First-principles data

At the r²SCAN level, amorphous B29N25H23Si23 at 1.845 g/cm³ (remark: a learned potential made the glass) shows a DC dielectric constant of 7.31. At the r²SCAN level, amorphous B45Si30Zr25 oxide (remark: a learned potential made the glass) shows a DC dielectric constant of 6.99.